DFT results

IrI2 adsorbed on Ir(111); rev-vdW-DF2; shortest bond between an Ir atom of the adsorbate and an Ir atom of the surface: 2.50 angstrom; smallest bond length between I of the adsorbate and Ir of the surface: 2.73 angstrom; longest iridium-iodine bond length in the adsorbate: 2.63 angstrom